## PbIn2S4 (space group Pnma)
DFT (r2SCAN) results
average Bader volume per Pb atom: 23.4 Å^3
average Bader volume per In atom: 15.3 Å^3
average Bader volume per S atom: 26.0 Å^3

## Y2AuZn3 (space group Fmmm)
DFT (r2SCAN) results
d$_{NN}$(Zn–Zn): 2.53 Å
shortest Au–Zn bond length: 2.63 Å
shortest Y–Zn bond length: 3.10 Å
shortest Y–Au bond length: 3.11 Å

## UInLiBr$_6$ (space group P$\bar{3}$1c, no. 163)
r²SCAN+U results
abs(m$_{spin}$) on U (SOC): 1.86 Bohr magnetons
total spin magnetization with SOC: 1.90 μB per formula unit

## Sr2Au3GaGe4 (space group P-4m2)
DFT (r2SCAN) results
plasma energy ħω_p: 4.16 eV
RMS Fermi velocity: 7.39 ×10⁵ m/s
electrical resistivity times electron MFP: 22.1 ×10⁻¹⁶ Ω m²
min. plasma freq.: 2.60 eV
largest principal value of ω$_p$: 4.75 eV
best-axis ρλ: 17.5 ×10⁻¹⁶ Ω m²

## GaZn$_2$MgY$_4$ (space group R$\bar{3}$m, no. 166)
DFT (r2SCAN) results
plasma energy ħω_p: 3.05 eV
RMS Fermi velocity: 3.27 ×10⁵ m/s
electrical resistivity times electron MFP: 19.5 ×10⁻¹⁶ Ω m²
min. plasma freq.: 2.94 eV
largest principal value of ω$_p$: 3.11 eV
best-axis ρλ: 18.7 ×10⁻¹⁶ Ω m²

## Au$_4$TiHf (space group P4/mmm, no. 123)
DFT (r2SCAN) results
mean Bader charge on hafnium atoms: 1.88 e
mean Bader charge on titanium atoms: 1.54 e
mean Bader charge on gold atoms: -0.86 e

## Rh$_2$Ni$_5$Cr$_2$ (space group P$\bar{1}$, no. 2)
DFT (r2SCAN) results
electronic DOS at the Fermi energy: 1.22 per eV per atom

## CrCaCsCl$_6$ (space group P312, no. 149)
r²SCAN+U+rVV10 results
formation energy from the elements: -2.04 eV/atom

## Zr4N3 (space group C2/m)
DFT (r2SCAN) results
(ρλ)_max (worst transport axis): 22.4 ×10⁻¹⁶ Ω m²

## HgRbICl$_2$ (space group Pmmn, no. 59)
r²SCAN+rVV10 results
Cl 3p orbital occupancy per atom: 5.7
DOS-weighted average of E − E$_{VBM}$ over occupied Cl 3p states: -1.62 eV

## V3AsTe3 (space group P63/m)
DFT (r2SCAN) results
average Bader volume per V atom: 11.3 Å^3
average Bader volume per As atom: 22.8 Å^3
average Bader volume per Te atom: 35.3 Å^3

## Sn$_3$AlZn$_4$Sr$_2$ (space group P$\bar{4}$m2, no. 115), 119Sn Mössbauer parameters
DFT (r2SCAN) results
mean IS (vs. CaSnO$_3$ or SnO$_2$): 1.84 mm/s

## Pt$_3$Fe (space group I4/mmm, no. 139)
DFT (r2SCAN) results
bulk modulus: 243 GPa

## CuVP$_2$O$_8$ (space group P2$_1$/m, no. 11)
DFT (r2SCAN) results
46 component of the elastic stiffness tensor in Voigt notation: 13.0 GPa

## PbCuY (space group P6$_3$mc, no. 186)
hybrid DFT (HSE06) results
calculated energy band gap: 0.00 eV

## SnCuY$_3$Se$_7$ (space group P6$_3$, no. 173)
DFT (r2SCAN) results
shortest Cu–Se bond length: 2.34 Å
shortest Sn–Se bond length: 2.53 Å
shortest Y–Se bond length: 2.85 Å

## Rb$_2$Te$_2$ (space group P$\bar{6}$2m, no. 189)
r²SCAN+rVV10 results
energy separation ΔE to the next valence band: 0.00 eV

## MnCuKS$_2$ (space group Cmme, no. 67)
DFT (r2SCAN) results
shortest Cu–S bond length: 2.15 Å
shortest Mn–S bond length: 2.41 Å
shortest K–S bond length: 3.28 Å

## La2Cu4GaAl3 (space group P-4m2)
DFT (r2SCAN) results
Ga quadrupolar coupling magnitude: 12.8 MHz
frequency of the uppermost Ga NQR line: 6.40 MHz

## KBeAmF6 (space group P21/m)
DFT (r2SCAN) results
net magnetization: 0.00 μB per atom

## Al$_2$Cu$_3$Sc (space group P6$_3$/mmc, no. 194)
DFT (r2SCAN) results
atomic volume: 14.5 Å³ per atom

## BaSeO$_4$ (barium selenate) (space group I4$_1$/a, no. 88)
r²SCAN + spin-orbit coupling results
SOC-induced valence-band spin splitting: 0.00 meV
spin-splitting parameter α of the valence band: 0.00 eV Å
energy separation of the spin-split conduction bands: 0.00 meV
coefficient α of the linear-in-k spin splitting in the conduction band: 0.00 eV Å

## Pt$_2$MgCaGe$_2$ (space group P$\bar{3}$m1, no. 164)
DFT (r2SCAN) results
calculated SOC-corrected band gap: 0.00 eV

## Rb2ThI4Br2 (space group C2/m)
hybrid DFT (HSE06) results
calculated E$_g$^dir: 3.99 eV
calculated SOC-corrected band gap: 3.86 eV
calculated E$_g$^dir (with SOC): 3.86 eV

## GaBiSe$_3$ (space group P2$_1$/m, no. 11)
r²SCAN+rVV10 results
remark: elastically unstable
46 component of the elastic stiffness tensor in Voigt notation: 1.5 GPa

## Re$_2$PCl$_{13}$ (space group P2$_1$/m, no. 11)
r²SCAN+rVV10 results
formation energy from the elements: -0.92 eV/atom

## Sn$_2$SrF$_{11}$ (space group Cmmm, no. 65)
DFT (r2SCAN) results
formation energy from the elements: -2.81 eV/atom

## MoO$_2$Te (space group P$\bar{1}$, no. 2)
r²SCAN+U results
plasma energy ħω_p: 4.34 eV
RMS Fermi velocity: 7.36 ×10⁵ m/s
electrical resistivity times electron MFP: 22.2 ×10⁻¹⁶ Ω m²
min. plasma freq.: 1.69 eV
largest principal value of ω$_p$: 5.85 eV
best-axis ρλ: 13.3 ×10⁻¹⁶ Ω m²

## IrCoKSe$_3$ (space group P2$_1$/m, no. 11)
DFT (r2SCAN) results
remark: With all its spins parallel, the crystal lies 66 meV per spin above this order in r2SCAN, which is far more than in the model. So its spins don't follow the model, and none of these values can be relied on
mean Co spin magnetic moment including the spin polarization it induces: 2.7 Bohr magnetons

## Ni$_8$YLa$_3$ (space group R3m, no. 160)
DFT (r2SCAN) results
spectral position of the reflectivity minimum: 690 nm
reflectance at the dip minimum: 54 %

## Ga$_3$Na$_4$Si$_3$O$_{12}$Br sodalite
r²SCAN shifted to the HSE06 gap results
n$_∞$: 1.54
optical permittivity ε$_{opt}$: 2.36
refractive index n (λ = 589 nm): 1.55
Abbe number: 54
absorption threshold for vertical transitions at α = 1 μm⁻¹: 5.76 eV
calculated absorption onset relative to the band gap: 0.07 eV

## HfZrS4 (space group C2/m)
r²SCAN+rVV10 results
shear modulus μ: 20.3 GPa
Young's modulus: 51.4 GPa
Poisson's ratio σ: 0.27
mass density: 4.76 g/cc
inverse volume compressibility: 27.4 GPa
A^U: 13